SiTi (space group Pnma), Nb_i diffusion, setting with b shortest and a longest
functional: optB86b-vdW on r²SCAN geometries
remark: not checked against measurements; a lower path may be missing
migration barrier within the (100) plane: 1.47 eV
3D migration barrier: 1.50 eV
dissolution energy of Nb at the rate-limiting saddle point (reference: bulk niobium): 6.56 eV
activation energy for migration as a true interstitial, with no stop on a host atom's site: 0.80 eV

the aqueous cleavage of the Ge-Ge bond of GeH(OH)2-GeH3 (a cluster model of germanium) by HF with H3O⁺, 3 further explicit waters, etchant at 1 mol/L, its parts already together, associative path
functional: r²SCAN-D4/SMD//B3LYP-D4
remark: this method missed its lab check; in ωB97M-V/SMD it lies below a neighboring minimum, so is no barrier from that side
ΔG‡(TS1) relative to separated reactants (Ge–F formation + 2 H transfers, 25 °C): 56.4 kJ/mol

bare wurtzite ZnO(10-10), ordered monolayer of C6H6O (R-OH → RO* + H*, R = phenyl, H* on a surface anion)
functional: optB88-vdW on rev-vdW-DF2 geometries
remark: not checked against measurements; a small difference, which magnifies errors
energy change per molecule added on taking the packing density from 2.39 to 2.98 per nm² (negative if energy is released): -2.5 eV
energy change per molecule added on taking the packing density from 2.98 to 3.98 per nm² (negative if energy is released): -1.0 eV

amorphous In-Ga-Zn-O (In:Ga:Zn = 3:2:1), O atom (bonded to 1 In, 2 Ga and 1 Zn; 3.29 Å from the defect) at interstitial H (charge +1; as a hydroxyl; nearest metals In at 2.4 Å, In at 2.6 Å, Ga at 3.0 Å, In at 3.1 Å and In at 3.3 Å)
functional: r2SCAN
remark: not checked against measurements; a learned potential made the glass; without the cell's charged background, about 0.2 eV higher per unit of positive charge; with the core hole its sign may differ
initial-state contribution to the O 1s binding energy shift from the average over O atoms in the defect-free film: 0.23 eV
initial-state ΔBE(O 1s) vs. the same atom without the defect: -0.09 eV

TiCl4 on the Si-terminated (111) facet of TiSi2 (C54 structure) after preadsorption of 3.7 N(CH3)2 per nm², slab cell with a surface area of 1.36 nm²
functional: optB88-vdW//rev-vdW-DF2
remark: the same calculation in rev-vdW-DF2 missed its lab check on clean surfaces
binding energy to the surface (negative if bound): -0.87 eV

Σ3 (112)[1-10] symmetric tilt grain boundary of face-centred cubic iridium, loading along the GB normal at 0 K, no Poisson relaxation, 32-site bicrystal cell, narrowest dimension 2.7 Å, GB separation 13 Å, cutoff 450 eV, strain from clean bicrystal length L0, σ > 0 in tension
functional: PBEsol
normal stress at 13.5% strain: 33.6 GPa

monoclinic O2Zr (space group P2_1/c), N–Mg complex (N_O–Mg_Zr), charge +2, spin 1/2, on the O site with 3 Zr at a mean 2.09 Å, about C1 symmetry, nucleus: Zr with 7 O at 2.04 to 2.47 Å, 3.54 Å from the atom with the most spin
functional: DD-PBE0 on HSE06 geometries
remark: the isotropic part is numerically unsure by about 3 MHz; the isotropic part lacks core polarization
⁹¹Zr isotropic hyperfine coupling constant: -4.55 MHz

C (space group Fd-3m), Be on C's site next to Mg on C's site, charge -1, spin 1/2, about Cs symmetry, nucleus: C with 4 C at 1.53 to 1.55 Å, 2.38 Å from the atom with the most spin, mean of 2 alike
functional: HSE06
isotropic HFCC for ¹³C: 27.3 MHz
axial component b of the carbon-13 hyperfine tensor (A∥ = a + 2b): 4.70 MHz
site spin magnetisation (Voronoi-cell integration): 0.035 electrons
spin-up minus spin-down s occupation in the atom's PAW sphere: 0.004 electrons
spin-up minus spin-down p occupation in the atom's PAW sphere: 0.023 electrons